DFT results

At the r2SCAN shifted to the HSE06 gap level, RbCO2N5 (Cc) shows a direct-transition absorption onset at α = 1 × 10⁴ cm⁻¹ of 4.27 eV, a calculated absorption edge offset above E$_g$ of 0.00 eV, a direct-transition absorption onset at α = 10 × 10⁴ cm⁻¹ of 4.30 eV, a direct optical absorption coefficient α at λ = 589 nm of 0.00 per μm and an ideal solar cell efficiency for a 0.5 μm thick absorber with direct absorption only of 0.0 %.
According to r2SCAN+U+rVV10 shifted to the HSE06 gap, Na$_2$SrVCl$_6$ (R3) has a direct-transition absorption onset at α = 1 × 10⁴ cm⁻¹ of 4.52 eV, a calculated absorption edge offset above E$_g$ of 0.08 eV, a direct-transition absorption onset at α = 10 × 10⁴ cm⁻¹ of 6.93 eV, a direct optical absorption coefficient α at λ = 589 nm of 0.00 per μm and an ideal solar cell efficiency for a 0.5 μm thick absorber with direct absorption only of 0.0 %.
At the r2SCAN+U+rVV10 shifted to the HSE06 gap level, KCoVCl6 (C2) shows a direct-transition absorption onset at α = 1 × 10⁴ cm⁻¹ of 3.19 eV, a calculated absorption edge offset above E$_g$ of 0.24 eV, a direct-transition absorption onset at α = 10 × 10⁴ cm⁻¹ of 5.56 eV, a direct optical absorption coefficient α at λ = 589 nm of 0.00 per μm and an ideal solar cell efficiency for a 0.5 μm thick absorber with direct absorption only of 1.5 %.
At the r2SCAN+rVV10 shifted to the HSE06 gap level, C$_{10}$H$_4$Cl$_5$NO$_2$S (P$\bar{1}$) shows a direct-transition absorption onset at α = 1 × 10⁴ cm⁻¹ of 3.24 eV, a calculated absorption edge offset above E$_g$ of 0.08 eV, a direct-transition absorption onset at α = 10 × 10⁴ cm⁻¹ of 3.44 eV, a direct optical absorption coefficient α at λ = 589 nm of 0.00 per μm and an ideal solar cell efficiency for a 0.5 μm thick absorber with direct absorption only of 2.4 %.